Computed values

1. InGaSSe, isolated sheet: PBE+rVV10L (remark: doubtful: it includes the strain energy of another functional's geometry) formation energy -0.50 eV/atom
2. Ga$_4$PAs$_2$Sb [Amm2]: r2SCAN formation energy -0.37 eV/atom
3. ordered Hf$_{0.5}$Zr$_{0.5}$N [P-6m2]: PBE formation energy -1.71 eV/atom
4. Fe2Ni2Co [P4/n], 2 + 2 superlattice: PBEsol formation energy 0.05 eV/atom
5. Al2VSbO8 [P3m1], 1 + 1 superlattice: PBE formation energy -2.25 eV/atom
6. ordered Mg$_{0.5}$Cd$_{0.5}$Cl$_2$ [C2/m]: PBE+D3 formation energy -1.56 eV/atom
7. ordered TiSi$_{0.5}$Ge$_{0.5}$ [Pmmm]: r2SCAN (remark: doubtful: it includes the strain energy of another functional's geometry) formation energy -0.49 eV/atom
8. In$_2$GaAlAs$_4$ [P-4m2]: PBE (remark: doubtful: it includes the strain energy of another functional's geometry) formation energy -0.30 eV/atom
9. RhNiCu [P3m1]: PET-OMat-S (machine-learned potential) formation energy 0.07 eV/atom
10. Cd$_2$Zn$_2$Se$_2$TeS [P3m1], 2 + 2 superlattice: PBEsol formation energy -0.54 eV/atom
11. CoPtPdNi [Pmmm]: PBE formation energy -0.02 eV/atom
12. SnBiSbTe$_4$, isolated sheet: PBEsol (remark: doubtful: it includes the strain energy of another functional's geometry) formation energy -0.17 eV/atom